Calculated properties

Compound; Symmetry; Method; Result
Al₄Pt₃Sr₂Zn; P4̄m2; DFT (r2SCAN); "shear modulus 24.0 GPa; Young's modulus 66.3 GPa; Poisson's ratio σ 0.38; ρ_calc 7.79 g/cm³; bulk modulus B 94.7 GPa; elastic anisotropy (universal index) 0.41"
Cs2Mg2BiP; P4mm; r2SCAN+rVV10 shifted to the HSE06 gap; "zero-frequency electronic refractive index 2.70; ε_inf 7.29; index of refraction at 589 nm 3.10; double refraction at long wavelengths 0.070; birefringence at a wavelength of 589 nm 0.064; optical absorption edge at 1 μm⁻¹ (direct transitions only) 1.65 eV"